Simulation summary

Calculations on Ni2Fe3V(PO4)6 (space group R3) with r2SCAN+U yield a bulk over shear modulus of 2.36, a longitudinal sound speed of 8.00 km/s, a transverse sound speed of 4.16 km/s, a mean sound speed of 4.65 km/s, a Debye temperature of 608 K and a minimum lattice thermal conductivity of 1.7 W/(m K).

With r2SCAN+U, we obtain for Sr2FeAsO6 (space group No. 225) a bulk over shear modulus of 1.58, a longitudinal sound speed of 7.47 km/s, a transverse sound speed of 4.37 km/s, a mean sound speed of 4.85 km/s, a Debye temperature of 641 K and a minimum lattice thermal conductivity of 1.8 W/(m K).

Calculations on Mg3ReH7 (space group No. 194) with r²SCAN yield an electrons per atom (filled shells, Re 5d) of 7.1, a band centre from the valence band top (filled shells, Re 5d) of -1.51 eV, an electrons per atom (filled shells, H 1s) of 1.4 and a band centre from the valence band top (filled shells, H 1s) of -4.06 eV.

With r²SCAN, we obtain for CeNiP2 (space group No. 119) a band centre from the Fermi level (filled shells, P 3p) of -3.79 eV.